First-principles data

compound; symmetry; case; functional; remark; result
InGaSb2; Pmm2; -; DFT-HSE06; doubtful; mean Fermi speed 12.88 10⁵ m/s
Sn2AsTe; R-3m; -; DFT-HSE06; doubtful; mean Fermi speed 7.830 10⁵ m/s
Ni2AgIn; P4/mmm; -; OFR2; doubtful; mean Fermi speed 4.290 10⁵ m/s
Sc2RhPd; P4/mmm; -; DFT-HSE06; -; mean Fermi speed 6.573 10⁵ m/s
GaAg3; P-6m2; at the lattice parameters of AuAg3; LDA+SOC; doubtful; mean Fermi speed 11.16 10⁵ m/s
ZnZr3; Pmm2; -; DFT-PBEsol; -; "mean Fermi speed 2.336 10⁵ m/s; orientationally averaged unscreened plasma frequency 3.368 eV; (ρλ)_avg over directions 13.45 10⁻¹⁶ Ω m²"
hcp In; P63/mmc; -; DFT (LDA); doubtful; mean Fermi speed 13.62 10⁵ m/s
PtGe2; Fm-3m; at the lattice parameters of PtSn2; r2SCAN+rVV10; doubtful; mean Fermi speed 7.787 10⁵ m/s